HSE06 predicts that Sn₄Ge₂SeS₅ (space group Cm) (remark: doubtful: it includes the strain energy of another functional's geometry) has a mixing energy relative to Sn₂GeSe₃ and Sn₂GeS₃ in the P3m1 structure of 1.956 meV atom⁻¹.